| crystal | space group | case | method | result |
|---|---|---|---|---|
| spinel ZnSc$_2$S$_4$ | - | - | r²SCAN | κ$_{lat}$ along the a axis at room temperature from the phonon Boltzmann equation in r2SCAN 9.05 W/m-K; lattice thermal cond. κ$_{latt}$ ∥ b (T = 300 K, r2SCAN, Boltzmann eq.) 9.05 W/m-K; r2SCAN BTE lattice thermal conductivity along c at room temperature 9.05 W/m-K; phonon MFP at 50% of cumulative κ$_L$ at room temperature from the Boltzmann transport equation with r2SCAN 133.2 nm; isotopically pure average lattice thermal conductivity at room temperature (r2SCAN, BTE) 9.14 W/m-K; relative weight of four-phonon processes in the scattering of heat-conducting phonons at room temperature (r2SCAN Boltzmann transport) 5.7 % |
| As1 Ga1 Ni6 | Fm$\bar{3}$m | - | r²SCAN | formation energy per atom -0.21 eV/atom |
| Li2Tl2GeTe4 | Fmm2 | (010) surface | r²SCAN | surface energy 0.14 J/m² |
| NbAu3 | P4/mmm | - | r2SCAN+rVV10 | incompressibility 178 GPa |